PBE+D3(BJ)-ATM run on ZrNbO4 (No. 123) finished: mean density of states in a window of roughly ±0.2 eV centred on E_F = 0.742 states/eV per atom
PW91 run on VCr3B3C (No. 38), biaxially strained by +1.6% in the (001) plane, cell otherwise fixed finished: mean density of states in a window of roughly ±0.2 eV centred on E_F = 0.691 states/eV per atom
RPBE run on Mn3Rh3Sn2 (No. 99) finished: mean density of states in a window of roughly ±0.2 eV centred on E_F = 0.980 states/eV per atom, spin polarization near the Fermi level = 2.50 %, maximum site-projected spin moment = 2.951 Bohr magnetons
PBE run on NbWO4 (No. 119), +0.8% equibiaxial strain in (001) finished: mean density of states in a window of roughly ±0.2 eV centred on E_F = 0.258 states/eV per atom, E(ε) − E(0) = 3.146 meV atom⁻¹, mean biaxial stress (tension positive) = 5.779 GPa